Simulation summary

formula & symmetry & case & theory & remark & result \\
\hline
AlSb & - & silicon at an interstitial site & r2SCAN+rVV10 & - & distance from the Si atom to its nearest neighbour, Al (charge -2) 2.33 Å \\
Cu & Fm-3m & Si_Cu-O_i pair, supercell of 108 sites, d_pair = 1.65 Å, no host neighbors in common, CN(O–Cu) = 3 & r²SCAN & not checked against measurements & binding energy (positive if they attract) 0.468 eV \\
Si & - & pair made of substitutional sulfur and substitutional selenium, charge +2, atom: Si with 1 S at 2.28 Å and 3 Si at 2.33 to 2.37 Å, 2.3 Å from the defect & HSE06 ΔSCF on r2SCAN geometries & such values missed their lab check; one k-point can split like atoms by about 0.3 eV; the frozen core may make Si's shifts 10 to 20% too large & core-level Si 2p binding-energy shift (relative to the perfect crystal) 1.47 eV \\
amorphous SiO2 with 4.1 OH per nm² & - & reaction O-[C8H11O2Si]* + MoO2Cl2 → O-MoOCl2(O[C8H11O2Si])* at a full inhibitor layer of trimethoxy(phenyl)silane (bound by SiPh(OMe)3 + H* → SiC8H11O2* + CH4O; 2.1 per nm²), less one molecule per cell,, 1.45 nm² cell, gas at 10 Pa & transition-state theory on r2SCAN+rVV10 & not checked against measurements; one patch of a glass that a learned potential made; the product can fall back, so it assumes a further step that takes 1 s; the reference layer relaxed to a lower form; the slab has a lower form; with estimated vibrations & log10 of the net rate per site in s⁻¹, ignoring competing reactions (250 °C) -11.7; log10 of the net rate per site in s⁻¹, ignoring competing reactions (400 °C) -12.2; log10 of the net rate per site in s⁻¹, ignoring competing reactions (550 °C) -12.5 \\
wurtzite Ga0.75Sc0.25N:O with 12.5% anion-site substitution and 4.17% of cation sites vacant for charge compensation & - & cell relaxed to zero stress, single Ga34Sc12N42O6 SQS, all units switched together via the layered hexagonal phase & r2SCAN+rVV10 & this method missed its lab check; real films switch at far lower fields & intrinsic coercive field from the path's steepest slope (forward) 26.0 MV/cm; intrinsic coercive field from the path's steepest slope (backward) 25.5 MV/cm \\
reduced-density amorphous InGaZnO4 (ρ = 5.53 g cm⁻³) & - & O atom (bonded to 2 Ga and 1 Zn; 2.92 Å from the defect) at interstitial H (charge -1; as a hydroxyl; nearest metals Zn at 2.6 Å, In at 2.8 Å, Ga at 2.9 Å, Ga at 2.9 Å and In at 3.1 Å) & r²SCAN & not checked against measurements; a learned potential made the glass; it may ionize in a larger cell; metals trap two of the electrons, and in HSE06 such forms are almost never as stable as charge +1; without the cell's charged background, about 0.2 eV higher per unit of positive charge; with the core hole its sign may differ & initial-state O 1s binding-energy shift (relative to its element's mean in the defect-free film) -0.52 eV; initial-state O 1s binding-energy shift (relative to the same atom without the defect) -0.03 eV \\
gas-phase dissociation AlEtCl2⁺ → AlEtCl + Cl⁺ & - & - & ωB97M-V//ωB97X-D3(BJ) & not checked against measurements & dissociation energy at 0 K 8.63 eV \\
SiO2/Si(001) stack (structure 4) & - & Si dangling bond (backed by three Si, a centre of the Pb family) (charge -1; 1.1 Å into the Si from the interface; nearest its centre are Si at 0.0 Å, Si at 2.3 Å and Si at 2.3 Å) in a stack & PBEsol on HSE06 geometries & atoms' shifts narrowly missed their lab check; one small model of the interface & initial-state O 1s binding-energy shift caused by the defect (one atom 3.5 Å from the defect's centre) -0.37 eV; initial-state O 1s binding-energy shift caused by the defect (one atom 3.6 Å from the defect's centre) -0.37 eV; initial-state Si 2p binding-energy shift caused by the defect (mean over 2 atoms 3.7 Å from the defect's centre) -0.36 eV; initial-state O 1s binding-energy shift caused by the defect (one atom 3.8 Å from the defect's centre) -0.34 eV; initial-state Si 2p binding-energy shift caused by the defect (mean over 2 atoms 3.9 Å from the defect's centre) -0.35 eV; initial-state O 1s binding-energy shift caused by the defect (one atom 4.0 Å from the defect's centre) -0.34 eV \\
the gas-phase reaction SnCl3(OSiH3) → SnCl2(OSiH3) + Cl & - & - & a collision-limit estimate on ωB97M(2)//PBE0-D3(BJ) & not checked against measurements & log10 of an upper bound on the high-pressure rate constant in s⁻¹ (200 °C) -22.0; log10 of an upper bound on the high-pressure rate constant in s⁻¹ (300 °C) -15.2; log10 of an upper bound on the high-pressure rate constant in s⁻¹ (400 °C) -10.4 \\
Al-for-In substitution with H introduced near the bixbyite In2O3(001)/amorphous Al2O3 heterointerface & - & 3.7 Å from interface 1, on the bixbyite In2O3 side & HISS & one site in one model; not checked against measurements & passivation reaction energy (negative if exothermic) exchanging atoms with H2 molecules (Fermi level at mid-gap of bixbyite In2O3) -1.78 eV \\
surface-bound TiCl on aluminum-terminated Al3Ti(110) & - & - & rev-vdW-DF2 & this method missed its lab check & formation energy (against Ti(s), HCl(g) and H2(g)) -1.54 eV \\
the transition state of the gas-phase silylation TaBr5 + SiH2Cl2 → Ta(SiHCl2)Br4 + HBr & - & singlet path & ωB97X-D3(BJ) & - & magnitude of the imaginary frequency 307 cm-1; total Hirshfeld charge on the first reactant's atoms 0.09 e \\